First-principles data

* tetragonal Ba₂AlNbO₆ (space group P4/mmm, tetragonal): MACE-MPA-0 (machine-learned potential) bulk modulus K 144 GPa
* trigonal LuYAl₂O₆ (space group P-3m1, trigonal): SevenNet-0 (machine-learned potential) bulk modulus K 176 GPa
* Ga5N2P3 (space group Imm2): MACE-MPA-0 (machine-learned potential) bulk modulus K 80 GPa
* Mg2ZrO4 (space group Imma): MACE-MPA-0 (machine-learned potential) bulk modulus K 140 GPa